Relaxed structures from a DFT study of these cases:
- the reaction Al(HCOO)2* + F* + HCOOH(g) → Al(HCOO)3* + HF(g) at a top Al atom (originally bonded to 5 F) on α-AlF3(11-20)
- the reaction Al(HCOO)3* → Al vacancy + Al(HCOO)3(g) at a top Al atom (originally bonded to 5 F) on α-AlF3(11-20)
- the reaction Al* + 3 F* → Al vacancy + AlF3(g) at a top Al atom (originally bonded to 5 F) on α-AlF3(11-20)
- the reaction Al* + 3 F* + 3 HCOOH(g) → Al vacancy + Al(HCOO)3(g) + 3 HF(g) at a top Al atom (originally bonded to 5 F) on α-AlF3(11-20)
- the vacancy left by removing a top Al atom (originally bonded to 5 F) and 3 F on α-AlF3(11-20)
- the etch reaction AlF3(s) + 3 HCOOH(g) → Al(HCOO)3(g) + 3 HF(g) of bulk AlF3 (R-3c)
- a top Al atom (originally bonded to 5 F) carrying 2 HCOO (the surface has 2 F fewer) on α-AlF3(11-20)
- a top Al atom (originally bonded to 5 F) carrying 3 HCOO (the surface has 3 F fewer) on α-AlF3(11-20)

They can include metastable forms and reference structures, such as a clean host or a free molecule. Learned potentials proposed many of the starting structures, and made any amorphous part.

A slab (Al32C3F93H3O6), relaxed in r2SCAN+rVV10 with the first 20 atoms held:
137
Lattice="11.8504 0 0 4.3882 11.694 0 0 0 30" pbc="T T F"
F 0.965 1.328 6.005
F 8.915 1.521 6.021
F 5.028 4.251 6.005
F 12.96 4.435 6.013
F 9.062 7.156 6.022
F 5.164 7.356 6.008
F 13.143 10.1 6.006
F 9.213 10.267 6
F 6.961 2.878 6.901
F 11.018 5.801 6.902
F 15.077 8.724 6.902
F 7.287 11.648 6.902
Al 1.901 1.391 7.354
Al 7.961 1.445 7.357
Al 5.964 4.315 7.354
Al 12.016 4.366 7.356
Al 10.017 7.234 7.358
Al 4.225 7.288 7.354
Al 8.283 10.21 7.353
Al 14.081 10.161 7.354
F 12.884 2.877 7.973
F 5.093 5.802 7.972
F 9.152 8.724 7.973
F 13.21 11.648 7.972
F 6.496 0.773 8.142
F 3.367 2.065 8.123
F 10.554 3.683 8.141
F 7.425 4.993 8.142
F 2.76 6.617 8.127
F 11.486 7.921 8.112
F 6.825 9.536 8.158
F 15.536 10.831 8.159
F 5.379 3.416 8.744
F 13.493 9.269 8.748
F 1.308 0.5 8.758
F 8.541 2.328 8.77
F 12.598 5.262 8.751
F 9.44 6.345 8.761
F 4.808 8.177 8.762
F 8.867 11.102 8.758
F 3.064 4.344 9.197
F 7.119 7.263 9.249
F 11.174 10.194 9.216
F 10.847 1.407 9.254
Al 3.949 2.858 9.648
Al 12.066 8.703 9.646
Al 9.966 2.9 9.679
Al 8.02 5.78 9.676
Al 14.027 5.83 9.651
Al 6.223 8.741 9.69
Al 16.134 11.621 9.691
Al 10.288 11.676 9.666
F 4.923 1.419 10.12
F 8.993 4.339 10.136
F 13.044 7.267 10.112
F 5.259 10.185 10.144
F 10.656 8.092 10.55
F 7.288 0.59 10.616
F 2.554 2.237 10.577
F 11.379 3.514 10.582
F 6.614 5.158 10.585
F 3.564 6.438 10.599
F 7.628 9.358 10.615
F 14.741 10.997 10.629
F 4.573 3.715 11.105
F 13.424 4.968 11.114
F 8.65 6.633 11.149
F 12.677 9.564 11.111
F 0.538 0.776 11.165
F 9.339 2.054 11.17
F 5.576 7.901 11.172
F 9.67 10.843 11.163
F 11.031 5.808 11.54
F 6.977 2.871 11.576
F 15.056 8.704 11.636
F 7.291 11.641 11.619
Al 5.978 4.297 12.04
Al 12.02 4.394 12.037
Al 10.088 7.252 12.05
Al 1.959 1.414 12.074
Al 7.92 1.438 12.081
Al 4.159 7.255 12.099
Al 14.059 10.132 12.081
Al 8.272 10.21 12.075
F 12.897 2.896 12.509
F 5.093 5.784 12.514
F 9.194 8.741 12.507
F 13.179 11.639 12.52
F 11.528 7.83 12.929
F 3.371 1.961 13.003
F 10.604 3.809 12.972
F 7.39 4.878 12.989
F 6.884 9.628 13.041
F 6.514 0.923 13.095
F 2.778 6.688 13.08
F 15.448 10.71 13.064
F 5.406 3.422 13.476
F 12.59 5.254 13.502
F 9.492 6.4 13.527
F 13.424 9.302 13.529
F 1.343 0.599 13.578
F 8.528 2.238 13.608
F 4.791 8.057 13.607
F 8.824 11.027 13.616
F 3.074 4.309 13.666
F 10.849 1.414 13.763
F 7.184 7.285 13.784
F 11.175 10.283 13.878
Al 9.996 2.914 14.344
Al 8.047 5.786 14.341
Al 3.941 2.929 14.448
Al 6.225 8.717 14.395
Al 11.904 8.755 14.436
Al 16.146 11.641 14.376
Al 5.829 0.031 14.457
Al 2.22 5.656 14.493
F 9.022 4.346 14.825
F 5.267 10.189 14.815
F 4.826 1.454 14.943
O 13.177 7.185 15.134
F 10.557 8.188 15.257
O 2.444 2.494 15.462
O 3.734 6.061 15.516
F 10.875 2.944 15.745
F 7.147 5.714 15.73
O 4.59 4.007 15.824
O 13.442 4.537 15.845
F 11.061 0.049 15.866
F 6.833 8.583 15.918
O 12.913 9.123 16.044
F 10.883 11.595 15.958
C 1.686 3.301 16.071
C 4.507 5.231 16.086
C 13.458 8.012 16.088
H 12.91 2.893 16.865
H 5.151 5.617 16.877
H 14.148 7.723 16.881

A slab (Al32C3F93H3O6), relaxed in r2SCAN+rVV10 with the first 20 atoms held:
137
Lattice="11.8504 0 0 4.3882 11.694 0 0 0 30" pbc="T T F"
F 0.965 1.328 6.005
F 8.915 1.521 6.021
F 5.028 4.251 6.005
F 12.96 4.435 6.013
F 9.062 7.156 6.022
F 5.164 7.356 6.008
F 13.143 10.1 6.006
F 9.213 10.267 6
F 6.961 2.878 6.901
F 11.018 5.801 6.902
F 15.077 8.724 6.902
F 7.287 11.648 6.902
Al 1.901 1.391 7.354
Al 7.961 1.445 7.357
Al 5.964 4.315 7.354
Al 12.016 4.366 7.356
Al 10.017 7.234 7.358
Al 4.225 7.288 7.354
Al 8.283 10.21 7.353
Al 14.081 10.161 7.354
F 12.882 2.877 7.974
F 5.092 5.801 7.971
F 9.154 8.725 7.972
F 13.211 11.649 7.973
F 6.499 0.772 8.148
F 3.368 2.071 8.112
F 10.551 3.684 8.144
F 2.761 6.622 8.135
F 11.477 7.913 8.14
F 6.823 9.527 8.146
F 7.425 4.992 8.152
F 15.538 10.835 8.156
F 5.379 3.414 8.743
F 12.597 5.264 8.75
F 13.492 9.264 8.742
F 1.318 0.499 8.756
F 8.534 2.327 8.773
F 9.445 6.348 8.77
F 4.806 8.173 8.763
F 8.867 11.103 8.756
F 3.066 4.351 9.191
F 11.172 10.192 9.22
F 10.85 1.413 9.251
F 7.126 7.258 9.256
Al 3.945 2.86 9.639
Al 9.954 2.894 9.683
Al 8.031 5.785 9.693
Al 14.023 5.83 9.656
Al 6.22 8.733 9.687
Al 12.073 8.709 9.662
Al 16.145 11.627 9.68
Al 10.285 11.675 9.669
F 4.917 1.419 10.115
F 8.99 4.336 10.147
F 13.044 7.266 10.122
F 5.262 10.183 10.137
F 7.278 0.576 10.636
F 2.54 2.255 10.558
F 11.36 3.531 10.581
F 6.617 5.152 10.586
F 3.547 6.436 10.62
F 10.687 8.119 10.62
F 7.639 9.357 10.58
F 14.757 11.021 10.629
F 4.565 3.714 11.098
F 13.409 4.96 11.111
F 12.715 9.583 11.096
F 0.537 0.782 11.151
F 9.322 2.042 11.176
F 8.681 6.632 11.174
F 5.582 7.883 11.167
F 9.666 10.837 11.16
F 6.952 2.84 11.598
F 11.044 5.844 11.617
F 15.114 8.731 11.611
F 7.293 11.661 11.553
Al 5.967 4.291 12.03
Al 12.006 4.382 12.036
Al 8.243 10.222 12.041
Al 1.964 1.417 12.053
Al 7.906 1.414 12.108
Al 4.152 7.256 12.115
Al 10.1 7.293 12.115
Al 14.109 10.151 12.065
F 12.875 2.876 12.499
F 5.075 5.774 12.514
F 9.141 8.754 12.526
F 13.182 11.621 12.537
F 6.808 9.652 12.945
F 3.378 1.971 12.974
F 10.571 3.801 12.96
F 7.388 4.872 12.962
F 2.753 6.711 13.115
F 11.46 7.885 13.109
F 15.446 10.755 13.119
F 6.536 0.852 13.161
F 13.496 9.225 13.432
F 1.365 0.576 13.542
F 5.409 3.433 13.476
F 12.587 5.184 13.508
F 8.515 2.235 13.621
F 9.465 6.46 13.61
F 4.784 8.055 13.613
F 8.748 11.048 13.582
F 3.074 4.312 13.654
F 7.114 7.263 13.699
F 10.821 1.411 13.859
F 11.057 10.192 13.949
Al 7.983 5.8 14.318
Al 6.245 8.745 14.336
Al 3.944 2.934 14.434
Al 9.972 2.938 14.353
Al 16.211 11.666 14.433
Al 2.211 5.637 14.507
Al 10.127 11.669 14.493
Al 12.142 8.909 14.55
F 8.951 4.359 14.812
F 5.24 10.144 14.835
F 4.845 1.479 14.922
O 12.975 7.03 15.171
O 2.454 2.447 15.422
O 3.695 6.063 15.527
F 10.863 3.115 15.736
F 7.116 5.802 15.729
O 11.029 7.818 15.687
F 7.175 8.762 15.698
O 4.566 4.012 15.822
O 13.443 4.472 15.844
C 11.857 6.901 15.808
F 12.902 9.724 15.788
F 11.525 0.333 16.01
C 1.681 3.229 16.041
C 4.464 5.233 16.098
F 10.495 11.381 16.067
H 11.672 6.009 16.411
H 12.89 2.791 16.806
H 5.091 5.615 16.905
